Computed values

1. (100)-oriented MgSc2Sn2 surface in P4/mbm, #127, thickness t = 11.1 Å: HSE theoretical energy band gap 0.0 eV
2. Hf2RuRh in P4/mmm, #123: LDA N(E) within ~0.2 eV of E_F 0.708 states/eV per atom, average v_F 4.083 10⁵ m/s
3. (10-10)-oriented Mg6PtGa2 surface in P-62m, #189, thickness t = 6.7 Å: r²SCAN vacuum work function 4.1 eV
4. ZrTaCSn in P-3m1, N substituting for C (next to 6 Zr), 1 in 8: MACE-MPA-0 (machine-learned potential) substitution energy -1.4 eV
5. FeZn2 in Cmcm, (001) surface, 6.3 Å film: HISS (remark: doubtful) spin polarization near the Fermi level -8.59 %
6. Ni3Si4 in P-1, #2, neutral Ni-site vacancy (8-fold site), supercell of 35 atoms: HSE N(E) within ~0.4 eV of E_F 0.252 states/eV per atom
7. Y3Ru4Sb in C2/m, #12: r²SCAN unit-cell edge length a 8.186 angstrom, unit-cell parameter b 4.724 angstrom, c lattice constant 8.159 angstrom, mass density 8.851 g cm⁻³, average nearest-neighbour interatomic distance 2.780 angstrom, average distance d_avg from Sb to the 8 nearest atoms 2.845 angstrom
8. (100)-oriented BaAl2S4 surface in I422, #97, thickness t = 3.8 Å: LDA EA 3.2 eV
9. SrPbBaBN3 in I4/mmm, #139: WC atomic volume 19 Å3/atom
10. MgCdSTe in Pmc21, #26: DD-RSH-CAM theoretical energy band gap 2.5 eV
11. (110)-oriented La3Ag4Sn2Ge2 surface in C2/m, #12, thickness t = 19.4 Å: r2SCAN+SOC vacuum work function 3.5 eV
12. LaCoGe2, (001) slab, approximately 8 Å thick, with Ni on the outermost Co sites: GGA-PBEsol vacuum work function 3.9 eV
13. (110)-oriented Hf2MoPd surface in Fm-3m, #225, thickness t = 6.9 Å: HSE N(E) within ~0.2 eV of E_F 0.598 states/eV per atom
14. Mg4RhPd2Ag in R-3m, #166: revTPSS N(E) within ~0.4 eV of E_F 0.400 states/eV per atom
15. Rb2KTeH in P4/mmm, #123, neutral K self-interstitial, supercell of 40 atoms: r²SCAN maximum host-atom displacement 0.622 angstrom
16. (010)-oriented CdHgZn2Te4 surface in Cm, #8, thickness t = 8.8 Å: HSE theoretical energy band gap 2.2 eV
17. Al5P2Sb3 in R3m, neutral Sb vacancy (site 1 of 3), 70-atom cell: r²SCAN (remark: doubtful: the moment doesn't fit the electron count, so bands are partly filled on this k-mesh) total spin magnetic moment of the cell 0.750 μB, maximum local spin moment 0.069 μB
18. (100)-oriented FrCuO surface in Cmcm, #63, thickness t = 15.2 Å: GGA-PBEsol theoretical energy band gap 0.6 eV
19. RhPt3In, (001) slab, thickness ≈ 8 Å, indexed as {110} in the underlying tetragonal cell: r²SCAN theoretical energy band gap 0.0 eV
20. VSn3SSe7 in Cm, #8: HSE06+D3(BJ) maximum local spin moment 1.651 μB
21. (001)-oriented CrCo2 surface in Cmcm, #63, thickness t = 5.9 Å: GGA-PBEsol (remark: doubtful) theoretical energy band gap 0.0 eV
22. Ru4RhAl5 in P4/mmm, #123: mBEEF N(E) within ~0.2 eV of E_F 0.640 states/eV per atom
23. Cu4In4Te3SeS4 in P1, #1: PBEsol+U (remark: doubtful: it includes the strain energy of another functional's geometry) ΔH_mix relative to CuInSeS (P1) and CuInTeS (P1) 4.255 meV atom⁻¹
24. Ti2C in I41/amd, #141, Sn substitutional on Ti, 1/16 substitution: GGA-PBEsol substitution energy 2.4 eV